Calculated properties

ordered In0.375Ga0.625Se, atomically thin sheet, strained +1% along both in-plane axes by GGA-PBE -> electron affinity χ 4.44 eV
InSe (indium monoselenide), atomically thin sheet, uniaxially strained by +2% along a shortest lattice vector by GGA-PBEsol -> electron affinity χ 3.83 eV
BiSb3Te6, sheet by GGA-PBEsol -> electron affinity χ 4.35 eV
Bi2SSeTe, sheet by GGA-PBEsol (remark: doubtful) -> electron affinity χ 5.03 eV
SnSe (tin selenide), atomically thin sheet by GGA-PBE (remark: doubtful) -> electron affinity χ 3.14 eV
CdTeMoO6, atomically thin sheet by LDA -> electron affinity χ 4.94 eV
InSbSeTe2, atomically thin sheet, strained +1.5% along both in-plane axes by GGA-PBE (remark: doubtful) -> electron affinity χ 5.05 eV
InS (indium monosulfide), atomically thin sheet, uniaxially strained by +2.4% along a shortest lattice vector by PBE+D3(BJ)+SOC -> electron affinity χ 4.45 eV